Computed values

- InGaO3 (0001)/MgAl2O4 (111) heterointerface: r²SCAN+rVV10 with HSE06 band edges valence offset (film less substrate) -1.68 eV, conduction offset (film less substrate) -5.66 eV
- CeO2 (110)/Sc2S3 (001) heterointerface: r²SCAN+rVV10 with HSE06 band edges valence offset (film less substrate) -1.81 eV, conduction offset (film less substrate) -0.26 eV
- P31c Si3N4(10-10) on Pnma YScO3(001): r²SCAN+rVV10 with HSE06 band edges valence offset (film less substrate) 1.83 eV, conduction offset (film less substrate) 1.67 eV
- Ca3WO6 (10-1)/NaInS2 (10-14) heterointerface: r²SCAN+rVV10 with HSE06 band edges valence offset (film less substrate) -1.34 eV, conduction offset (film less substrate) 0.48 eV
- Sr3SiO5 (110)/WS2 (0001) heterointerface: r²SCAN+rVV10 with HSE06 band edges valence offset (film less substrate) 0.03 eV, conduction offset (film less substrate) 4.14 eV
- YCuS2 (100)/SrTa2O6 (101) heterointerface: r²SCAN+rVV10 with HSE06 band edges valence offset (film less substrate) 2.53 eV, conduction offset (film less substrate) 0.38 eV
- SrH2 (100)/K2PtS2 (011) heterointerface: r²SCAN+rVV10 with HSE06 band edges valence offset (film less substrate) -1.02 eV, conduction offset (film less substrate) 0.78 eV
- RbTbS2 (10-14)/ZnSe2 (110) heterointerface: r²SCAN+rVV10 with HSE06 band edges (remark: 4f levels left out) valence offset (film less substrate) -0.93 eV, conduction offset (film less substrate) 0.54 eV
- Ba2SnO4 (001)/ZnTe (110) heterointerface: r²SCAN+rVV10 with HSE06 band edges valence offset (film less substrate) -2.45 eV, conduction offset (film less substrate) -0.06 eV
- Fddd InOF(011) on I41/amd ThSiO4(100): r²SCAN+rVV10 with HSE06 band edges valence offset (film less substrate) 0.27 eV, conduction offset (film less substrate) -3.39 eV
- GaAs (110)/AlGaAs2 (100) [zincblende (110)] heterointerface, lattice match 3: HSE06 (remark: this method missed its lab check) valence offset (film less substrate) 0.24 eV, conduction offset (film less substrate) -0.18 eV; vs experiment: the interface of GaAs with Al0.5Ga0.5As: valence band offset 0.21 eV (in size, optical)
- AlSb (110)/InGaSb2 (100) [zincblende (110)] heterointerface, lattice match 3: HSE06 (remark: this method missed its lab check) valence offset (film less substrate) -0.55 eV, conduction offset (film less substrate) 0.89 eV